Computed values

B6N3P2As (space group #156), neutral v(N) (site 2 of 3), simulation box of 48 atoms by DFT (LDA) => near-Fermi-level density of states (DOS, window half-width ≈ 0.4 eV) 0.081 states/eV per atom
Y4ZnAl3 (space group #123) by PET-OMAD-S (machine-learned potential) => volume 22.4 Å³ per atom
ordered Mg0.5Zn0.5Te (space group #33), (100) face, slab thickness = 11.4 Å by HISS => CBM depth below vacuum 3.03 eV
TiRuCoGe (space group #216) by PET-OMat-S (machine-learned potential) => Voigt–Reuss–Hill shear modulus 38.29 GPa, aggregate Young's modulus Y (VRH) 107.9 GPa, stiffness matrix element C11 208.9 GPa, stiffness matrix element C12 190.7 GPa, stiffness matrix element C44 88.68 GPa, Voigt-Reuss-Hill Poisson ratio ν_VRH 0.409
YAgSe2 (space group #10) by WC => hole effective mass (harmonic mean over directions) 0.308 m₀
Zn4Ga5Al2 (space group #12) by PET-OMat-S (machine-learned potential) => formation energy per atom 0.04 eV per atom
W2NiB2 (space group Immm), (010) surface, 4.5 Å film by DFT-HSE06 (remark: doubtful) => calculated band-gap energy 0.46 eV
fluorite-type PtIn2, substitutional vanadium impurity at the Pt site, sublattice concentration 1/8 by PET-OMat-S (machine-learned potential) => ΔE_sub 3.01 eV
Sc3TlB (space group #166), C(B), sublattice concentration 1/7 by DFT-PBEsol => near-Fermi-level density of states (DOS, window half-width ≈ 0.4 eV) 0.915 states/eV per atom
ordered BiSe0.5S1.5 (space group #8) by DFT (LDA) (remark: doubtful) => electron effective mass m* 0.37 m₀
Rb2K2BeAs2, (11-20) film, about 8 Å thick (on the ordered crystal's own axes), with Fe for the outermost Be by HISS => magnetic moment per atom 0.38 μB/atom
TaPdCu4 (space group F-43m), Pt substituting for Pd, 1 in 4 by DFT-PBEsol => near-Fermi-level density of states (DOS, window half-width ≈ 0.4 eV) 0.456 states/eV per atom
YScN2 (space group I41/amd), (001) surface, 7.0 Å film by DFT-r2SCAN => CBM depth below vacuum 2.62 eV
skutterudite SrRu4Sb12, Ga(Sb), sublattice concentration 1/24 by DFT-r2SCAN (remark: doubtful: a label or description may not fit the structure that was computed) => average nearest-neighbor distance at the 4-coordinate dopant site 2.746 Å
La2Rh2Zn (space group #15) by PET-OMAD-S (machine-learned potential) => wavenumber of the lowest-lying optical phonon at the Brillouin zone centre (negative if imaginary) 43.51 1/cm
Ga3P2As (space group #12), (100) face, slab thickness = 11.8 Å by DFT-r2SCAN => surface energy 0.81 J/m2
Al2PAs (space group R-3m), (11-20) surface, 3.6 Å film by DFT (LDA) => CBM depth below vacuum 4.62 eV
Sr2MnCu3As4 (space group P-4m2), Sb substituting for As (site 2 of 3), 1 in 16 by DFT-PBEsol (remark: not the ground state) => unit-cell edge length a 4.292 Å, unit-cell parameter c 10.14 Å, average nearest-neighbor distance at the 4-coordinate dopant site 2.593 Å, change in cell volume per atom 1.218 %
orthorhombic PdSi, Ni(Pd), sublattice concentration 1/16 by DFT-r2SCAN => unit-cell edge length a 5.574 Å, cell length b 3.425 Å, unit-cell parameter c 6.117 Å, average nearest-neighbor distance at the 10-coordinate dopant site 2.600 Å, change in cell volume per atom -1.104 %
YCo2BGe, film with its surfaces parallel to the (100) planes, ca. 7 Å thick, in the ordered crystal's own setting, outermost Co sites occupied by Cu by DFT-HSE06 => E_vac − E_F 3.38 eV
ordered CdAs0.75P1.25 (space group #1) by mTASK => electron effective mass m* 0.66 m₀
TiPtAl5 (space group #123) by vdW-DF-cx => near-Fermi-level density of states (DOS, window half-width ≈ 0.4 eV) 0.488 states/eV per atom
alpha-WP2, (010) face, slab thickness = 6.3 Å by DFT-PBEsol => surface energy 2.08 J/m2
Ti3WCo2 (space group #123), (101) face, slab thickness = 11.5 Å by DFT-PBEsol => surface energy 2.88 J/m2